We ran r2SCAN on YPS (No. 11) and found that its shear modulus is 56 GPa and its E-modulus is 138 GPa.